Simulation summary

Task: estimate the PBE0-D3(BJ)//ωB97X-D3(BJ) result for the gas-phase abstraction Ni(dmap)2 + OH → Ni(CH3N(CH3)CH2CH(CH2)O)(dmap) + H2O (dmap: 1-dimethylamino-2-propoxide) (remark: the same calculation in ωB97M-V missed its lab check on transition metals' reaction enthalpies).
Answer: enthalpy change from reactants to products at 298 K -64.7 kJ mol⁻¹

Task: estimate the PW6B95-D3(BJ)//ωB97X-D3(BJ) result for the oxidative addition reaction RhH(CO)3 + SiH4 → RhH2(SiH3)(CO)3 in the gas phase (remark: the same calculation in ωB97M-V missed its lab check on transition metals' reaction enthalpies).
Answer: enthalpy change from reactants to products at 298 K -40.9 kJ mol⁻¹

Task: estimate the ωB97M(2)//PBE0-D3(BJ) result for the gas-phase reaction BF3 + NH3 → BF2(NH2) + HF (remark: not checked against measurements).
Answer: reaction enthalpy change, ΔH_rxn (298 K) 21.6 kJ mol⁻¹

Task: estimate the ωB97M-V//PBE0-D3(BJ) in PySCF result for the gas-phase reaction SeBr2 + H2O → SeBr(OH) + HBr (remark: not checked against measurements).
Answer: reaction enthalpy change, ΔH_rxn (298 K) 56.3 kJ mol⁻¹